DFT results

We ran r2SCAN meta-GGA on Mg3Cu7Zn2 [R-3m] and found that its Cu-3d N(EF) per eV per Cu atom is 0.10 and its Zn-3d N(EF) per eV per Zn atom is 0.008.